According to BEEF-vdW, a TiMoC(110) slab (I41md, no. 109) (6.0 Å slab) has a theoretical bandgap energy of 0.00 eV. According to PBEsol, CoIr7Ge8 (R3, no. 146) has a theoretical bandgap energy of 0.00 eV. According to HSE06@PBE, rock-salt NaCl (Fm-3m) has a theoretical bandgap energy of 6.47 eV. Experimentally, it has a band gap of 8.97 eV. According to r²SCAN+SOC, the (110) surface of Ir3ZnGa2 (P4/mmm) (8.5 Å film) has a theoretical bandgap energy of 0.00 eV. According to HSE06, a Ge5Te6(110) slab (C2/m, no. 12) (17.5 Å slab) (remark: doubtful: the cells may differ in a second way, such as a distortion that only some of them made, so their differences needn't come from the stated change) has a theoretical bandgap energy of 0.00 eV. At the HSE06 level, the (11-20) surface of Cd3ZnS3Te (R3m) (4.1 Å film) shows a theoretical bandgap energy of 1.71 eV. According to HSEsol, a Ti4Mo3(001) slab (C2/m, no. 12) (10.4 Å slab) has a theoretical bandgap energy of 0.00 eV. At the PBEsol+DMFT level, a PdNiF6(11-20) slab (R-3, no. 148) (4.9 Å slab) shows a theoretical bandgap energy of 2.52 eV. At the HSE06 level, a (11-20)-oriented film of Ti2SnN (~8 Å thick, indexed on the ordered crystal's axes, outermost Sn replaced by Ge) shows a theoretical bandgap energy of 0.00 eV. According to HSE06, a TiTa2Ru4Al(11-20) slab (R-3m, no. 166) (10.9 Å slab) has a theoretical bandgap energy of 0.00 eV. At the r²SCAN+SOC level, a Zr2InN(11-20) slab (R-3m, no. 166) (9.8 Å slab) shows a theoretical bandgap energy of 0.00 eV. According to HSE06, a hexagonal close-packed Ba(10-10) slab (11.3 Å slab) has a theoretical bandgap energy of 0.00 eV. In the lab, bulk Ba (phase not stated) shows a band gap of 0 eV (metallic, no gap). At the PBEsol level, the (001) surface of Ti2Ga (Cmcm) (9.1 Å film) shows a theoretical bandgap energy of 0.00 eV. According to HSE03+SOC, a Mg3Au2In(101) slab (P4/mmm, no. 123) (6.3 Å slab) has a theoretical bandgap energy of 0.00 eV. According to r2SCAN, a TaCo2Al(110) slab (Fm-3m, no. 225) (8.3 Å slab) has a theoretical bandgap energy of 0.00 eV. According to optPBE-vdW, an orthorhombic LaTiO3(100) slab (11.2 Å slab) has a theoretical bandgap energy of 0.00 eV. Experiment gives bulk LaTiO3 (orthorhombic perovskite, Pnma) a band gap of 0.2 eV (Mott gap). According to PBEsol, a CeCuOTe(101) slab (P4/nmm, no. 129) (11.1 Å slab) has a theoretical bandgap energy of 0.00 eV. At the HSEsol level, an Ag8In(001) slab (I4/mmm, no. 139) (6.2 Å slab) shows a theoretical bandgap energy of 0.00 eV. At the HSE06+D3(BJ) level, a sheet of W2S3Te (Cm) (2 layers) shows a theoretical bandgap energy of 1.00 eV. According to PBEsol+DMFT, a LaNb2O6(110) slab (C2/m, no. 12) (3.7 Å slab) has a theoretical bandgap energy of 0.00 eV. According to LDA, Cr3Si (Pm-3n) has a theoretical bandgap energy of 0.00 eV. When it is measured, the band gap is 0 eV (A15, metallic, no gap). According to EV93, a nanosheet of Mg2VI6 (C2/m, no. 12) (1 monolayer) has a theoretical bandgap energy of 1.66 eV. At the HISS level, a RuAl6Si2(10-10) slab (P-62m, no. 189) (11.7 Å slab) shows a theoretical bandgap energy of 0.00 eV. At the PBEsol+DMFT level, MnCu5Ge2 (Amm2) (remark: not the ground state) shows a theoretical bandgap energy of 0.00 eV.